Computed values

compound	symmetry	case	functional	result
TiMoCo3Pt3	P-4m2, No. 115	-2.25% biaxial strain in the (001) plane	EAM (force field)	E(ε) − E(0) 7.752 meV/atom; ⟨σ∥⟩ (tension positive) -4.129 GPa
HfNiGeSi	P4/nmm	-	MACE-MPA-0 (machine-learned potential)	min. optical phonon freq. at Γ (imag. as negative) 88.66 cm^-1